| Crystal | Symmetry | Method | Remark | Formation energy per atom [eV/atom] |
|---|---|---|---|---|
| WAg | Cmme | SevenNet-l3i5 (machine-learned potential) | doubtful: it relaxed to a cell whose proportions differ from the given one's by over 8% | 0.3 |